Computed values

r²SCAN with HSE06's shift gives amorphous TiO2-Sc2O3-SiO2 (molar ratio 69:14.9:16.1) (remark: a learned potential made the glass) a computed Tauc gap of 4.343 eV and a refractive index at 633 nm of 2.166.
r²SCAN with HSE06's shift gives amorphous La0.66Si0.25Sr0.09O1.13N0.3 (remark: a learned potential made the glass) a computed Tauc gap of 3.674 eV and a refractive index at 633 nm of 2.056.
r²SCAN with HSE06's shift predicts that amorphous ZrO2-Y2O3-MgO-Nb2O5 (molar ratio 65.5:15.8:13.3:5.5) (remark: a learned potential made the glass) has a computed Tauc gap of 4.729 eV and a refractive index at 633 nm of 2.126.
r²SCAN with HSE06's shift predicts that amorphous Al0.52Hf0.48O0.8N0.63 (remark: a learned potential made the glass) has a computed Tauc gap of 3.634 eV and a refractive index at 633 nm of 2.167.
r²SCAN with HSE06's shift gives amorphous Se44Sb34As22 (remark: a learned potential made the glass; this method failed a lab check: Tauc gap, between like materials) a computed Tauc gap of 1.039 eV.
r²SCAN with HSE06's shift predicts that amorphous SiO2-BaO-GeO2-B2O3 (molar ratio 52.8:32.1:11.4:3.6) (remark: a learned potential made the glass) has a computed Tauc gap of 5.777 eV and a refractive index at 633 nm of 1.617.
r²SCAN with HSE06's shift predicts that amorphous HfO2-Al2O3-TiO2 (molar ratio 65.5:14.9:19.5) (remark: a learned potential made the glass) has a computed Tauc gap of 4.378 eV and a refractive index at 633 nm of 2.079.
r²SCAN with HSE06's shift gives amorphous Ta2O5-SiO2-HfO2 (molar ratio 29:38.7:32.3) (remark: a learned potential made the glass) a computed Tauc gap of 5.076 eV and a refractive index at 633 nm of 1.886.
r²SCAN with HSE06's shift predicts that amorphous Ta2O5-Bi2O3-SiO2 (molar ratio 58.4:18.6:23) (remark: a learned potential made the glass) has a computed Tauc gap of 4.493 eV and a refractive index at 633 nm of 2.088.
r²SCAN with HSE06's shift gives amorphous Si0.85B0.15O1.76N0.11 (remark: a learned potential made the glass) a computed Tauc gap of 7.227 eV and a refractive index at 633 nm of 1.489.
r²SCAN with HSE06's shift gives amorphous Al2O3-Y2O3-SiO2 (molar ratio 65.1:23.6:11.3) (remark: a learned potential made the glass) a computed Tauc gap of 5.885 eV and a refractive index at 633 nm of 1.753.
r²SCAN with HSE06's shift gives amorphous Si0.67Al0.28Sr0.05O0.62N0.79 (remark: a learned potential made the glass) a computed Tauc gap of 4.939 eV and a refractive index at 633 nm of 1.848.